First-principles data

At the HSE06 level, MnCo7As23S (space group P1) shows a theoretical energy gap of 0.07 eV.